First-principles data

Compound & Case & Functional & Remark & Shortest bond from adsorbate S to surface Mo [Å] \\
\hline
BuSH adsorbed on Mo(110), with half a layer of O in threefold hollows (2×1) & coverage 0.89 per nm², intact & vdW-DF2 & at best metastable, as a reacted form is lower in r2SCAN+rVV10 & 2.77 \\